{"compound": "P6422 TaSi2(0001) on Fm-3m TaN(100)", "method": "r²SCAN+rVV10", "work of separation [J/m²]": 2.87, "shortest distance across [Å]": 2.27, "contact potential [eV]": 1.22}
{"compound": "stack of two Mo6AgTe6 monolayers", "method": "r²SCAN+rVV10", "remark": "this method failed a lab check: work of separation", "work of separation [J/m²]": 0.344}
{"compound": "TiIr3(110) (Pm-3m) on an Au2O3(010) (Fdd2) substrate", "method": "r²SCAN+rVV10", "remark": "this method failed a lab check: work of separation", "work of separation [J/m²]": 4.97}
{"compound": "ScS(100) (Fm-3m) on an Ir(100) (Fm-3m) substrate", "method": "r²SCAN+rVV10", "work of separation [J/m²]": 3.40, "shortest distance across [Å]": 2.34, "contact potential [eV]": -3.00}
{"compound": "Fm-3m BaS(100) on P42/mnm MgF2(100)", "method": "r²SCAN+rVV10", "work of separation [J/m²]": 0.622, "shortest distance across [Å]": 2.51, "interface dipole [eV]": -1.92}
{"compound": "P63/mcm Zr5Si3(10-10) on Fd-3m YRh2(100)", "method": "r²SCAN+rVV10", "work of separation [J/m²]": 3.75, "shortest distance across [Å]": 2.41, "contact potential [eV]": 0.136}
{"compound": "AgBr(110) (Fm-3m) on an IrP3(110) (Im-3) substrate, fit 2", "method": "r²SCAN+rVV10", "work of separation [J/m²]": 1.27, "shortest distance across [Å]": 2.39, "interface dipole [eV]": 0.539}
{"compound": "FePt(001) (P4/mmm) on a CaWO4(001) (I41/a) substrate", "method": "r²SCAN+rVV10", "remark": "this method failed a lab check: work of separation", "work of separation [J/m²]": 1.31}